Calculated properties

compound	space group	case	functional	remark	electron affinity χ [eV]
PdAu2F8	P21/c	(010) surface, ending in F over Au, from the bulk band edges	HSE06 hybrid DFT	-	6.8
K3NS2O6·H2O	P-1	(0 1 -1) face, O-terminated, with 2 O beneath, from the bulk band edges	r2SCAN meta-GGA	-	0.3
Ga2Ge2O7	P21/c	(0 1 0) face, O-terminated, with O and Ga beneath, from the bulk band edges	HSE06 hybrid DFT	-	4.5
NdSF	P4/nmm	(1 0 1) face, S-terminated, with F beneath, from the bulk band edges	r2SCAN meta-GGA	4f levels left out	4.6